Computed values

Crystal  Space group  System  Method  Result
MgMnSe2  P-4m2  at 0.5 GPa  SevenNet-l3i5 (machine-learned potential)  highest Gamma-point phonon wavenumber of the calculated cell 257.0 cm-1
Ga4 S2 Se1 Te1  Amm2, orthorhombic  -  MACE-MPA-0 (machine-learned potential)  highest Gamma-point phonon wavenumber of the calculated cell 342.7 cm-1; E − E(Fmm2 ordering) 4.332 meV/atom